DFT results

We ran ωB97X-D3(BJ) on gaseous Cu(vtms)I (vtms: vinyltrimethylsilane, SiC5H12) and found that its electric dipole magnitude is 6.73 D.

When an O atom (bonded to 3 In; to 3 In and 1 Zn without the defect; 2.47 Å from the defect) at an O vacancy with one H 2.5 Å away (charge -1; as H on metal; the missing O was bonded to 4 In; the metals nearest to the vacant site are In at 1.9 Å, In at 2.0 Å, In at 2.5 Å, In at 2.7 Å and Ga at 3.6 Å) in low-density a-InGaZnO4 (ρ = 5.53 g/cm³) is calculated with r2SCAN (remark: not checked against measurements; a learned potential made the glass; metals trap two of the electrons, and in HSE06 such forms are almost never as stable as charge +1; includes a lasting rearrangement of the glass; without the cell's charged background, about 0.2 eV higher per unit of positive charge; with the core hole its sign may differ), the initial-state contribution to the O 1s binding energy shift from the average over O atoms in the defect-free film is -0.34 eV and the O 1s binding energy shift in the initial-state approximation, relative to the same atom without the defect is 0.02 eV.

When the reaction Si2Cl6* → SiCl2SiCl3* + Cl* on Si-terminated PtSi(011) (axes b < a < c) precovered with 3.8 PF3 per nm² (simulation cell of 1.58 nm² in the surface plane) is calculated with rev-vdW-DF2 (remark: this method missed its lab check on clean surfaces' barriers; the layer has a lower arrangement that the search missed; the surface itself rearranges; DFT didn't follow the whole path), the energy barrier for the surface reaction from the adsorbed initial state is 0.84 eV and the apparent activation energy relative to the gas-phase reactant is 0.37 eV.

When an AbC–AccA-stacked antiparallel van der Waals heterobilayer of GaSe-type AlSe on PtSe2 (registry given bottom first, anions in caps, strained to a shared lattice constant a) is calculated with HSE06 on r²SCAN+rVV10 geometries (remark: not checked against measurements), the theoretical E_gap is 1.8 eV.